Calculated properties

compound & space group & system & functional & remark & result \\
\hline
polar orthorhombic (Pca21) Hf0.5Zr0.5O2 with Cd on 6.25% of the cation sites and compensating vacancies on 3.12% of the O sites & - & stress-free, one quasi-random Hf15Zr15Cd2O62 cell, uniform polarization reversal through the tetragonal structure & r2SCAN+rVV10 & not checked against measurements & switching barrier 47.1 meV per formula unit; energy of the reversed state relative to the start, with the dopants left in place 31.4 meV per formula unit; spontaneous polarization (half the charge switched along c) 45.3 μC/cm² \\
interstitial H in amorphous In-Ga-Zn-O with an In:Ga:Zn atomic ratio of 10:1:1 & - & site-averaged & HSE06 (relaxed in HSE06) & a learned potential made the glass; not checked against measurements & lowest single-hop barrier (charge +1, the proton moves to another O) 0.70 eV \\
the transition state of the gas-phase reaction Mo(MeCp)(CO)(NO) + Si(OH)2(OSiH3)2 → MoH(OSi(OH)(OSiH3)2)(MeCp)(CO)(NO) & - & singlet path; second reactant: a molecular model of a geminal silanol; surface modeled: silica & ωB97X-D3(BJ) & - & H-O distance (breaking bond) 1.39 Å; H-O Mayer bond order (breaking bond) 0.27; Mo-H distance (forming bond) 1.74 Å; Mo-H Mayer bond order (forming bond) 0.47; Mo-O distance (forming bond) 2.14 Å; Mo-O Mayer bond order (forming bond) 0.43 \\
bare W(110) & - & reaction Mo(NtBu)2(NMe2)2 → Mo(NtBu)(NMe2)2* + NtBu* (Mo(NtBu)2(NMe2)2 = bis(tert-butylimido)bis(dimethylamido)molybdenum) at a full inhibitor layer of acetylacetone (enol) (bound by Hacac → C5H7O2* + ½ H2; 2.7 per nm²), less one molecule per cell,, 1.48 nm² cell & optB88-vdW//r2SCAN+rVV10 & not checked against measurements; the inhibitors move aside, over an unknown barrier & transition-state energy (relative to the separated reactants) 1.17 eV; activation barrier (from the adsorbed state) 1.51 eV; shift of the transition-state energy by the inhibitor (inhibited less uninhibited surface, each at its best site) 5.66 eV; reaction energy (from the separated reactants to the adsorbed products) 0.33 eV \\
α-alumina & - & H$_\text{i}$–N$_\text{O}$ complex, charge +1, C1 symmetry, atom: the defect's H, with 1 N as neighbours & r²SCAN & - & on-site force constant (stiffest axis, with all other atoms held) 38.0 eV/Å²; on-site force constant (middle axis, with all other atoms held) 4.64 eV/Å²; on-site force constant (softest axis, with all other atoms held) 1.32 eV/Å²; harmonic zero-point energy with H less that with D 87 meV \\
non-crystalline InGaZnO$_4$ formed by cooling at 270 kelvin per picosecond & - & Zn atom (bonded to 4 O; to 5 O without the defect; 3.89 Å from the defect) at an O vacancy (charge +2; the missing O was bonded to 1 In, 1 Ga and 1 Zn; nearest metals Zn at 1.7 Å, In at 2.1 Å, Ga at 2.9 Å, Zn at 3.2 Å and Zn at 3.5 Å) & r²SCAN & not checked against measurements; a learned potential made the glass; includes a lasting rearrangement of the glass; without the cell's charged background, about 0.2 eV higher per unit of positive charge; with the core hole its sign may differ & initial-state Zn 1s binding-energy shift (relative to its element's mean in the defect-free film) 0.24 eV; initial-state Zn 1s binding-energy shift (relative to the same atom without the defect) 0.46 eV \\
shorted MIM capacitor with a wurtzite Al$_{0.67}$Sc$_{0.33}$N(0001) dielectric and Pt(111) electrodes & - & 8 cation planes thick, ordered alloy with zigzag chains of the rarer cation, at -1% biaxial strain, fcc Pt strained to fit the film, abrupt single-domain model & PBEsol with a finer k-mesh on r2SCAN+rVV10 geometries & the same calculation in r2SCAN+rVV10 missed its lab check; includes any change in the interface's bonding & change in the electron barrier on polarization switching (pointing away from the electrode minus toward it) -0.34 eV \\
neutral I atom interacting with a neutral Ir atom in vacuum & - & Ir → I (at rest), vs. E$_{lab}$, classical scattering on the repulsive part of V(r), lowest state found & scalar-relativistic r2SCAN & not checked against measurements & nuclear stopping cross section (at 251 eV) 688 eV Å²; nuclear stopping cross section (at 754 eV) 1380 eV Å²; nuclear stopping cross section (at 2515 eV) 2660 eV Å²; nuclear stopping cross section (at 7544 eV) 4500 eV Å² \\
Nb (niobium) & Im-3m, no. 229 & Sn solute–vacancy exchange jump into a neighboring Nb site, jump distance 2.86 Å, fractional displacement (0.5, 0.5, 0.5) & RPBE & not checked against measurements & energy barrier 0.70 eV \\
bare TiN(100) versus amorphous SiO$_2$ with 4.1 OH per nm² & - & initial uptake of Mo(C6H6)2 after the inhibitor bis(dimethylamino)dimethylsilane (100 Pa; a layer with a one-molecule gap in each cell wherever it stays), precursor partial pressure 10 Pa & transition-state theory on rev-vdW-DF2//r2SCAN+rVV10 (no better than guessing on published processes) & this method missed its lab check on sticking probabilities; first steps on ideal surfaces, not a film's selectivity; one patch of a glass that a learned potential made; the slab has a lower form; this approach missed its lab check on selectivity; uptake on SiO2 is rough; uptake on TiN(100) is rough & log10 of the uptake rate on TiN(100) over that on SiO2 (150 °C) 11.1; log10 of the uptake rate on TiN(100) over that on SiO2 (250 °C) 9.2 \\
O-deficient site (V_O) with added H close to the a-Al$_2$O$_3$/a-InGaZn$_4$O$_7$ interface & - & distance from interface 1 into the amorphous InGaZn$_4$O$_7$: 1.0 Å & HSE & one site in one model; a lower structure may be missing; not checked against measurements & binding energy (positive if bound) relative to a free H atom (Fermi level at the CBM of amorphous InGaZn4O7) 2.65 eV \\
bare Ir(111) & - & C atom (bonded to 3 H and C; C-C 1.52 Å; 3.0 Å above the adsorbate-free surface's top heavy atom) of intact adsorbed AlEt3, coverage 0.98 per nm² & RPBE ΔSCF on r2SCAN+rVV10 geometries & not checked against measurements; partly dissociated, with a bond stretched by over 18% & core-level C 1s binding-energy shift (relative to C bonded to 3 H and C in gaseous AlEt3, after adding the adsorbate-free surface's work function) -0.86 eV \\
clean (111) surface of Cu$_2$O & - & reaction Cu* + NbF5(g) → [1 Nb in Cu's place, with 4 F adsorbed]* + CuF(g) at a top Cu atom (originally bonded to 1 O), lateral cell area of 1.24 nm² & r2SCAN+rVV10 & not checked against measurements; another spin state is close in energy; its electronic state is in doubt; the new atom lies far from the old one's site & reaction energy of the conversion 1.24 eV \\
Ru(0001), with a full layer of H in fcc hollows & - & reaction BuSH → SBu* + H* (by S-H scission; BuSH = butanethiol), 1.01 nm² cell, gas at 10 Pa & transition-state theory on r2SCAN+rVV10 & this method missed its lab check on sticking probabilities; assumes that the H is carried off & log10 of the net rate per site in s⁻¹, ignoring competing reactions (150 °C) -4.2; log10 of the net rate per site in s⁻¹, ignoring competing reactions (250 °C) -3.5; log10 of the net rate per site in s⁻¹, ignoring competing reactions (350 °C) -3.1; log10 of the net rate per site in s⁻¹, ignoring competing reactions (450 °C) -2.7 \\
HF$_2$⁻-mediated Si–N bond breaking in the Si(NH$_2$)$_3$-NHSiH$_3$ cluster model of silicon nitride in water & - & 3 extra explicit H2O, [etchant] = 1 M, associative pathway & LC-ωPBE-D3(BJ)/SMD//B3LYP-D4 & this method missed its lab check & Gibbs energy of the reactant complex relative to the separated reactants (25 °C) 15.0 kJ/mol; Gibbs energy of the first transition state relative to the separated reactants (Si-F forms, 25 °C) 30.3 kJ/mol; Gibbs energy of the first intermediate relative to the separated reactants (adduct, 25 °C) -21.8 kJ/mol; Gibbs energy of the second intermediate relative to the separated reactants (adduct, 25 °C) 32.2 kJ/mol; Gibbs energy of the third transition state relative to the separated reactants (H transfer, 25 °C) 37.8 kJ/mol; Gibbs energy of the third intermediate relative to the separated reactants (adduct, 25 °C) 10.4 kJ/mol \\
one Rh ad-atom on Rh(111) covered by 1.0 ML of pseudomorphic Ir & - & - & transition-state theory on r2SCAN+rVV10 with PBEsol's prefactor & not checked against measurements; the program warned about an electronic state; the slab's magnetism may be an artefact; the added element's arrangement is assumed & rate per path of hopping in the easiest direction (25 °C) 1.4e+08 s⁻¹; rate per path of hopping in the easiest direction (100 °C) 9.5e+08 s⁻¹; rate per path of hopping in the easiest direction (250 °C) 8.9e+09 s⁻¹; rate per path of hopping in the easiest direction (400 °C) 3e+10 s⁻¹ \\
t-phase Hf$_{0.5}$Zr$_{0.5}$O$_2$ (P42/nmc) with 9.38% Be (cation-site basis) and 4.69% compensating O vacancies (O-site basis) & - & unstressed, disorder represented by a single Zr$_{15}$Hf$_{14}$Be$_3$O$_{61}$ quasirandom cell & HSE & the same calculation in r2SCAN+rVV10 missed its lab check; the tetragonal cell is distorted, and is tetragonal only on average & mean static permittivity (at fixed strain) 32.0; lowest principal static permittivity (at fixed strain) 23.8; middle principal static permittivity (at fixed strain) 31.4; highest principal static permittivity (at fixed strain) 40.8 \\
OH/H$_2$O-terminated AlN(0001) (3:1 ratio, all topmost Al sites occupied) & - & etch step *Al + *OH + HF(g) + H2O(g) → *Al-F + H2O(g) + H2O(g) (HF turning OH into H2O, with H2O as the proton's relay), periodic slab with a lateral area of 1.00 nm² & r2SCAN+rVV10 & one edge is a state of the slab's back; the polar slab has an unscreened field; the surface is metastable, as it has a lower form & calculated gap of the thin slab with its surface states (before the step) 3.47 eV \\
unsupported (101) nanosheet comprising 8 cationic layers of orthorhombic Pca21-ZrO$_2$ & - & polar along c, 1×2 lateral cell, O²⁻ excess on the positive face and equal deficit on the negative face, each 1 per 74 Å² & r2SCAN+rVV10 & the same calculation in HSE06 missed its lab check; the k-mesh can miss a band edge & ionisation energy (from the bulk band edge, polarization's positive face) 6.83 eV; ionisation energy (from the bulk band edge, polarization's negative face) 6.43 eV \\
OH-terminated amorphous Ta$_2$O$_5$ (4.7 OH nm⁻²) & - & reaction HfCp(OMe)3 → HfC8H14O3(H)* (in which the surface's O-H bond parts, with what it took from the surface in brackets; HfCp(OMe)3 = (cyclopentadienyl)trimethoxohafnium), lateral cell area: 1.27 nm² & optB88-vdW//r2SCAN+rVV10 & r2SCAN+rVV10 missed its lab check on barriers; from a constrained structure, not a true saddle; includes a rearrangement of the surface; one patch of a glass that a learned potential made; the slab has a lower form & activation barrier (from the adsorbed state) -0.03 eV \\
one Ru atom on defect-free freestanding single-layer 1H-WS$_2$ & - & - & r2SCAN+rVV10 & not checked against measurements; assumes that the spin changes freely & barrier to pass through the sheet from where it lands 4.10 eV \\
gas-phase dissociation nHexNH2 → CH3CH2CH2CH2CH2CHNH2 + H & - & parent molecule: hexylamine & B2GP-PLYP-D3(BJ)//ωB97X-D3(BJ) & not checked against measurements & bond dissociation energy at 0 K 3.80 eV \\
Al$_3$Ti (titanium trialuminide) & I4/mmm, no. 139 & randomly distributed O interstitials, DO22 structure, 6.2 defects/100 lattice sites, stationary atoms, avg. over all directions & LDA + Kubo-Greenwood on PBEsol geometries & not checked against measurements & residual resistivity 98.9 μΩ cm; residual resistivity per defect concentration 16 μΩ cm per % of sites \\
SiF$_2$N(CH$_3$)$_2$* → N(CH$_3$)$_2$* + SiF$_2$* on Si-terminated tetragonal WSi$_2$(112) & - & - & rev-vdW-DF2 & this method missed its lab check & activation barrier from the adsorbed reactant 0.67 eV \\
one lithium atom on an unsupported GaSe monolayer with one selenium vacancy on the upper side & - & - & r2SCAN+rVV10 & not checked against measurements & barrier to pass through the sheet from where it lands (from above) 1.08 eV; barrier to pass through the sheet from where it lands (from below) 1.17 eV \\
V_O + 2F near the interface of a-Al$_2$O$_3$ on bixbyite In$_2$O$_3$(001) & - & depth into In$_2$O$_3$ (bixbyite) from interface 1: 4.7 Å & HSE & one site in one model; shallow levels aren't counted & stable charge across the gap of bixbyite In2O3 0.00 e \\
(110) surface of molybdenum carrying 3.6 F per nm² on the terrace & - & etch step *MoOF2 + *F → MoOF3(g) (the Mo is an adatom, and takes F from the terrace), lateral cell area of 1.12 nm² & r2SCAN+rVV10 & not checked against measurements; a structure isn't fully relaxed & reverse barrier (from the adsorbed products) 0.11 eV \\
Si (silicon) & - & point defect Ga$_\text{Si}$, N$_{defect}$ = 1e20 cm^-3, charge state -1, free-carrier scattering omitted & r2SCAN + T-matrix and Boltzmann transport & this method missed its lab check on dopants that give free carriers & lattice thermal conductivity at 200 K 149 W/(m K); lattice thermal conductivity at 400 K 73.6 W/(m K); lattice thermal conductivity at 600 K 49.9 W/(m K) \\
zinc blende Al0.67Sc0.33N with B on 2.08% of the cation sites & - & stress-free, one quasi-random Al31Sc16BN48 cell & r2SCAN+rVV10 & - & effective coordination number of Al 4.0; mean bond length of Al 1.909 Å; effective coordination number of Sc 4.0; mean bond length of Sc 2.072 Å; effective coordination number of B 3.9; mean bond length of B 1.670 Å \\
Ag & Fm-3m & Zn on Ag's site & r²SCAN & the same calculation in PBEsol missed its lab check & isotropic principal value of the elastic dipole (positive if it expands the crystal) -2.0 eV \\
neutral Cl atom interacting with a neutral Tl atom in vacuum & - & lowest-energy electronic solution found, vs. two non-interacting atoms & scalar-relativistic PBE0 & not checked against measurements; lacks spin-orbit coupling, which matters here & interaction energy (1 Å apart) 156.8 eV; interaction energy (1.1 Å apart) 102.3 eV; interaction energy (1.2 Å apart) 67.41 eV; interaction energy (1.3 Å apart) 44.26 eV; interaction energy (1.4 Å apart) 28.53 eV; interaction energy (1.5 Å apart) 17.74 eV \\
beta-Si3N4 & P63/m & interstitial H next to interstitial H, charge 0, atom: N with 3 Si at 1.73 to 1.74 Å, 2.5 Å from the defect & r²SCAN & - & Bader charge of N (ground state) -2.31 e; change in the Bader charge of N (from the perfect crystal) 0.00 e \\